DFT results

[r2SCAN+SOC] tetragonal ZrCu4ZnAl2 (No. 123): formation energy = -0.24 eV per atom
[DFT-r2SCAN] tetragonal TiPdPtAu (No. 119): density = 14.64 g/cc, mean nearest-neighbour distance = 2.792 Å, lattice parameter a = 3.976 Å, unit cell dimension c = 7.839 Å, average distance from the Pt site to its 12 nearest neighbors = 2.798 Å
[optB88-vdW] monoclinic Sr2ScSbO6 (No. 12): formation energy = -3.08 eV per atom
[vdW-DF-C09] ScGaAl2N4 (Cm): mh* (harmonic average over directions) = 2.181 m_0
[DFT-PBEsol] monoclinic Ti3V2CrN6 (No. 12): E_mix (ref. TiCrN2 and TiVN2, both R-3m) = 10.05 meV atom⁻¹, ν_VRH = 0.247, polycrystalline longitudinal sound velocity = 9.674 km/s, isotropic aggregate VS = 5.604 km/s, Debye temperature ΘD from the average sound velocity = 895.7 K
[DFT-HSE06] Zr2CoSi2 (Immm) (remark: without LO-TO splitting): highest phonon wavenumber at q = 0 (without LO–TO splitting) = 416 1/cm
[DFT-PBEsol] rhombohedral PbSc2RuO6 (No. 146), under biaxial strain of +1% in the (0001) plane: lowest Γ-point phonon frequency excluding acoustic modes (imaginary reported as negative) = 67.27 1/cm
[Stillinger-Weber (force field)] rhombohedral ordered CdS0.2Se0.6Te0.2 (No. 160), -1.2% uniaxial deformation along [11-20]: ΔE vs. the undeformed cell = 0.949 meV atom⁻¹, tension-positive uniaxial stress = -0.896 GPa
[DFT-PBEsol] AgCd2GaTe4 (I-42m), +0.5% biaxial strain in the (001) plane: calculated VBM–CBM gap = 0.43 eV
[DFT-PBEsol] tetragonal AgGa2AsTe2 (No. 119) (remark: without LO-TO splitting): highest phonon wavenumber at q = 0 (without LO–TO splitting) = 243 1/cm
[DFT-PBEsol] tetragonal Cs2MgSnTe4 (No. 121): mean atomic volume = 37.7 Å³ per atom
[MACE-MPA-0 (machine-learned potential)] tetragonal Mg2PbSiP4 (No. 82) (remark: without LO-TO splitting): highest phonon wavenumber at q = 0 (without LO–TO splitting) = 407 1/cm
[RS-DDH] rhombohedral F (No. 166): calculated Eg^dir = 10.43 eV
[r2SCAN+D3(BJ)] rhombohedral ZrS2 (No. 166), under biaxial strain of +2% in the (0001) plane: strain perpendicular to the (0001) plane = -1.087 %
[DFT-r2SCAN] tetragonal Y3InZn2 (No. 123): lattice parameter a = 3.578 Å, unit cell dimension c = 11.20 Å, density = 5.933 g/cc, mean nearest-neighbour distance = 3.111 Å, mean interatomic distance between indium and its 8 nearest neighbouring atoms = 3.270 Å
[WC] Sr3P2 (P-3m1): calculated VBM–CBM gap = 0.58 eV
[DFT-HSE06] tetragonal Co4Rh (No. 87), under biaxial strain of +1% in the (001) plane: calculated VBM–CBM gap = 0.00 eV
[PBEsol+D3(BJ)] rhombohedral SrPbSn2O6 (No. 146), -1.6% uniaxial deformation along [0001]: calculated VBM–CBM gap = 2.27 eV
[WC] tetragonal SrAl2Te4 (No. 97), under biaxial strain of -2.25% in the (001) plane: ΔE vs. the undeformed cell = 6.072 meV atom⁻¹, average in-plane stress (σxx + σyy)/2 (tensile > 0) = -1.411 GPa
[DFT-HSE06] rhombohedral AuInSe2 (No. 166): calculated VBM–CBM gap = 0.79 eV
[DFT (LDA)] monoclinic InGaAlSb3 (No. 9): formation energy = -0.15 eV per atom
[r2SCAN+SOC] orthorhombic Ti3NbRu4 (No. 47): DOS within ~0.2 eV of EF = 0.390 states/eV per atom
[optB88-vdW] tetragonal ordered W0.125Mo0.875 (No. 139): DOS within ~0.2 eV of EF = 0.626 states/eV per atom
[BEEF-vdW] orthorhombic Sc2InN3 (No. 71), external pressure of 5 GPa (remark: without LO-TO splitting): highest phonon wavenumber at q = 0 (without LO–TO splitting) = 553 1/cm